Computed values

rev-vdW-DF2//r2SCAN+rVV10 gives the reaction H2O(g) → O(surface) + H2(g) on initially bare CoSi2(111), ending in a Si-Co-Si trilayer, after adsorbing 3.6 O per nm² (1.10 nm² cell) (remark: not checked against measurements; a rebuilt layer, which a real surface needn't reach) a cumulative average reaction energy up to this coverage, starting from zero of -1.07 eV.
rev-vdW-DF2//r2SCAN+rVV10 gives the reaction HF(g) → HF(surface, split or whole) on reconstructed, F-bearing fluorinated monoclinic HfO2(-111) surface with 4.6 HF adsorbed per nm² (1.31 nm² cell) (remark: not checked against measurements; a rebuilt layer, which a real surface needn't reach) a cumulative average reaction energy up to this coverage, starting from zero of -1.14 eV and a coverage-averaged reaction energy, 3.1 nm⁻² → this coverage of -0.97 eV.
rev-vdW-DF2//r2SCAN+rVV10 gives the reaction S(g) → S(surface) on bare Mo(211) following sulfur adsorption, 12.4 × 10¹⁴ cm⁻² S added (0.97 nm² cell) (remark: r2SCAN+rVV10 missed its lab check; a rebuilt layer, which a real surface needn't reach; r2SCAN+rVV10's magnetism here may be an artefact) a cumulative average reaction energy up to this coverage, starting from zero of -5.29 eV.
RPBE//r2SCAN+rVV10 gives the reaction N(g) → N(surface) on bare Al(100) following nitrogen adsorption, 6.3 × 10¹⁴ cm⁻² N added (1.27 nm² cell) (remark: r2SCAN+rVV10 missed its lab check; a rebuilt layer, which a real surface needn't reach) a cumulative average reaction energy up to this coverage, starting from zero of -6.39 eV.
r2SCAN+rVV10 predicts that the reaction O(surface) + 1/2 S2(g) → S(surface) + 1/2 O2(g) on initially clean MgO(100) with 0.7 nm⁻² O exchanged for S (1.41 nm² cell) (remark: not checked against measurements) has a cumulative average reaction energy up to this coverage, starting from zero of 1.82 eV.
RPBE//r2SCAN+rVV10 gives the reaction H2O(g) → O(surface) + H2(g) on diamond(111), with one H on each top C atom, after adsorbing 18.3 O per nm² (0.88 nm² cell) (remark: r2SCAN+rVV10 missed its lab check on metals) a cumulative average reaction energy up to this coverage, starting from zero of 1.44 eV.
r2SCAN+rVV10 gives the reaction H2O(g) → O(surface) + H2(g) on Ge(100)-(2×1) with singly Cl-capped dimer atoms and 1.6 O/nm² adsorbed (1.28 nm² cell) (remark: this method missed its lab check on metals; a rebuilt layer, which a real surface needn't reach) a cumulative average reaction energy up to this coverage, starting from zero of -0.13 eV.
RPBE//r2SCAN+rVV10 predicts that the reaction 1/2 Cl2(g) → Cl(surface) on (110) face of W carrying half a monolayer of O adatoms in threefold hollows with 2×1 periodicity, following adsorptive uptake of 7.1 Cl per nm² (1.13 nm² cell) (remark: r2SCAN+rVV10 missed its lab check; a rebuilt layer, which a real surface needn't reach) has a cumulative average reaction energy up to this coverage, starting from zero of -1.29 eV and a coverage-averaged reaction energy, 3.5 nm⁻² → this coverage of -0.78 eV.
r2SCAN+rVV10 gives the reaction HF(g) → HF(surface, split or whole) on reconstructed, initially bare β-Si3N4(0001) surface with 0.7 HF/nm² adsorbed (1.50 nm² cell) (remark: not checked against measurements; its edge-sharing tetrahedra may be unusually reactive) a cumulative average reaction energy up to this coverage, starting from zero of -4.32 eV.
r2SCAN+rVV10 predicts that the reaction 1/2 Cl2(g) → Cl(surface) on bare Ir(100) following chlorine adsorption, 0.9 × 10¹⁴ cm⁻² Cl added (1.18 nm² cell) (remark: this method missed its lab check) has a cumulative average reaction energy up to this coverage, starting from zero of -2.35 eV.
rev-vdW-DF2//r2SCAN+rVV10 predicts that the reaction OH(surface) + HBr(g) → Br(surface) + H2O(g) on rearranged form of hydroxylated tetragonal SrTiO3(001), SrO-ended, with OH that bridge two Sr and lattice OH, after replacing 5.0 OH per nm² by Br (1.21 nm² cell) (remark: not checked against measurements; a rebuilt layer, which a real surface needn't reach) has a cumulative average reaction energy up to this coverage, starting from zero of -0.78 eV and a coverage-averaged reaction energy, 3.3 nm⁻² → this coverage of -0.43 eV.
RPBE//r2SCAN+rVV10 predicts that the reaction 1/2 F2(g) → F(surface) on initially bare Ag(111), after adsorbing 1.2 F per nm² (0.86 nm² cell) (remark: r2SCAN+rVV10 missed its lab check) has a cumulative average reaction energy up to this coverage, starting from zero of -2.24 eV.
rev-vdW-DF2//r2SCAN+rVV10 gives the reaction NH2(surface) + 1/2 Br2(g) → Br(surface) + 1/2 N2(g) + H2(g) on NH2/H-terminated GaN(10-10) (NH2 on every top Ga, H on every top N) with 2.0 NH2 nm⁻² exchanged for Br (0.99 nm² cell) (remark: not checked against measurements) a cumulative average reaction energy up to this coverage, starting from zero of -0.73 eV.
HSE06//r2SCAN+rVV10 gives the reaction HBr(g) → HBr(surface, split or whole) on initially adsorbate-free hexagonal La2O3(0001) bearing 7.5 adsorbed HBr per nm² (1.20 nm² cell) (remark: not checked against measurements; a rebuilt layer, which a real surface needn't reach) a cumulative average reaction energy up to this coverage, starting from zero of -2.09 eV and a coverage-averaged reaction energy, 5.8 nm⁻² → this coverage of -2.45 eV.
rev-vdW-DF2//r2SCAN+rVV10 gives the reaction O(surface) + 1/2 S2(g) → S(surface) + 1/2 O2(g) on 6.2 S-for-O substitutions per nm² on initially bare bixbyite Y2O3(111) (1.94 nm² cell) (remark: not checked against measurements; a rebuilt layer, which a real surface needn't reach) a cumulative average reaction energy up to this coverage, starting from zero of 1.82 eV.
rev-vdW-DF2//r2SCAN+rVV10 gives the reaction F(g) → F(surface) on GaAs(110) + 13.3 F/nm² (adsorbed on the bare surface) (1.35 nm² cell) (remark: r2SCAN+rVV10 missed its lab check on metals; a rebuilt layer, which a real surface needn't reach) a cumulative average reaction energy up to this coverage, starting from zero of -4.47 eV.